First-principles data

With ωB97M-V/SMD//B3LYP-D4, we obtain for the first transition state in the aqueous cleavage of the Al-O bond of Al(OH)F(H2O)-OAl(OH)2(H2O) (a cluster model of Al2O3) by HF with H3O⁺ (3 further explicit waters, etchant at 1 mol/L, its parts already together, a path on which the metal first binds the new group; at this point: Al-F forms) an Al-O Wiberg bond order (bond to the leaving group) of 0.44, a net atomic charge of the aluminum centre from intrinsic atomic orbitals of 1.56 e, a partial charge on the leaving oxygen from intrinsic atomic orbital analysis of -0.88 e and a WBI of the forming Al–F bond of 0.12.